Simulation summary

HoMnO3 [P6_3cm] by LAK → E_f -3.1 eV/atom